First-principles data

- chlorinated monoclinic HfO2(-111), with 2.3 terminal Cl and 6.9 bridging Cl per nm², recoil ejection of O from the surface, kick 50° from the outward normal at a random open azimuth to the O atom, which has 3 O-Hf bonds to the surface and lies 2.20 Å below the highest atom, 1.31 nm² cell at 0 K, one trajectory after a recoil of 14.02 eV: r2SCAN molecular dynamics (remark: may be off, as the trajectory didn't conserve energy well) O height change z(91.66 fs) − z(0) 3.54 Å, O height change z(111.91 fs) − z(0) 4.02 Å, O height change z(131.94 fs) − z(0) 4.52 Å, O height change z(152.13 fs) − z(0) 5.03 Å